Crystal; Symmetry; System; Theory; Remark; Result
cubic Zr6BiSb; Pm-3, #200; cadmium on the bismuth site (Cd_Bi), 1/4 substitution; DFT (LDA); -; density of states within about 0.4 eV of the Fermi level 1.332 states/eV per atom
monoclinic TiTa5; P2_1/m, #11; hafnium on the titanium site (Hf_Ti), 1/4 substitution; DFT-HSE06; -; density of states within about 0.4 eV of the Fermi level 1.077 states/eV per atom
CoAg3Cu2; C2/m; (100) surface, 16.4 Å film; DFT-r2SCAN; -; net moment 0.3 μB per atom
orthorhombic RbO2I; Cmcm, #63; -; DFT-HSE06; -; "lattice constant a 6.549 Å; lattice constant b 6.558 Å; lattice constant c 8.318 Å; density 4.543 g/cm³; mean distance to the nearest neighbour 2.154 Å; mean distance from I to its 2 nearest neighbours 1.863 Å"
trigonal Fe7GaAl4; P-3m1, #164; (10-10)-oriented surface, 7.0 Å thick layer; DFT-r2SCAN; doubtful: the cells may differ in a second way, such as a distortion that only some of them made, so their differences needn't come from the stated change; work function 4.3 eV
Lu2Si2O7; P41212; neutral Si vacancy, 44-atom cell; DFT-r2SCAN; -; "net spin moment of the cell 2 μB; largest spin moment on one atom 0.672 μB"
triclinic Zr2Ni2P3; P-1, #2; iron on the nickel site (Fe_Ni) (site 1 of 2), 1/8 substitution; DFT (LDA); -; density of states within about 0.4 eV of the Fermi level 0.500 states/eV per atom
Sr6MgAg; I4/mmm; (100) surface, 14.3 Å film; DFT-HSE06; -; density of states within about 0.2 eV of the Fermi level 1.002 states/eV per atom
tetragonal LaGa6; P4/nbm, #125; (101)-oriented surface, 11.8 Å thick layer; HSE12s; doubtful: it includes the strain energy of another functional's geometry; surface energy 1.0 J/m²
trigonal CsNaPH; P3m1, #156; (11-20)-oriented surface, 5.1 Å thick layer; DFT-HSE06; -; ionization potential 2.3 eV
trigonal TaCrN; P31m, #157; carbon on the nitrogen site (C_N) (site 2 of 2), 1/9 substitution; rev-vdW-DF2; doubtful: it includes the strain energy of another functional's geometry; substitution energy 1.1 eV
monoclinic SrPt3P; C2/m, #12; -; HSE12s; doubtful: the cell's symmetry or starting geometry may have kept it from a lower structure; density of states within about 0.4 eV of the Fermi level 0.318 states/eV per atom
tetragonal Sc5Pd4Zn; P4/mmm, #123; -; r²SCAN+rVV10; -; density of states within about 0.2 eV of the Fermi level 0.643 states/eV per atom
CuHgSI; Pna21; -; DFT-PBEsol; -; energy of formation -0.3 eV per atom
orthorhombic Ir3Zn2Ga; Cmmm, #65; (010)-oriented surface, 19.1 Å thick layer; DFT (LDA); doubtful: it includes the strain energy of another functional's geometry; surface energy 2.6 J/m²
hexagonal Sc2TeS; P6_3/mmc, #194; neutral sulfur vacancy defect (Vac_S), periodic cell with 32 atoms; DFT-r2SCAN; -; "mean outward shift of the defect site's first shell of neighbours 0.027 Å; largest shift of a host atom 0.029 Å"
monoclinic CaAu8Al4; C2/m, #12; -; DFT-r2SCAN; -; density of states within about 0.4 eV of the Fermi level 0.300 states/eV per atom
tetragonal GaNbO4; I4_1md, #109; (110)-oriented surface, 9.3 Å thick layer; DFT-r2SCAN; -; surface energy 1.0 J/m²
monoclinic Zr3TiSi4O16; C2, #5; -; MACE-MPA-0+D3(BJ) (machine-learned potential); -; "shear modulus (Hill average) 93.42 GPa; Young's modulus (Hill average) 245.5 GPa; highest zone-centre vibration of the computed cell 871.0 cm⁻¹; energy of mixing from ZrSiO4 and TiSiO4 in the I41/a structure 12.19 meV/atom; Poisson's ratio (Hill average) 0.314; longitudinal speed of sound in a polycrystal 8.403 km/s"
cubic AuCu4In; F-43m, #216; -; DFT-PBEsol; -; density of states within about 0.4 eV of the Fermi level 0.340 states/eV per atom
monoclinic Sn3GeSi; Cm, #8; neutral antisite germanium on the tin sublattice (Ge_Sn) (site 5 of 6), periodic cell with 30 atoms; r²SCAN50; doubtful; "calculated widest gap near the Fermi level 0.903 eV; calculated gap between filled and empty levels 0.903 eV"
WMo4S4Se6; -; sheet; DFT (LDA); doubtful; electron affinity 4.3 eV
hexagonal MgLaSn; P6_3/mmc, #194; neutral antisite magnesium on the tin sublattice (Mg_Sn), relative to the pure elements, supercell of 36 atoms; r²SCAN+D3(BJ); -; defect formation energy 1.9 eV
monoclinic PbSnSSe; P2_1/m, #11; (010)-oriented surface, 4.2 Å thick layer; TPSS; -; calculated band gap 1.5 eV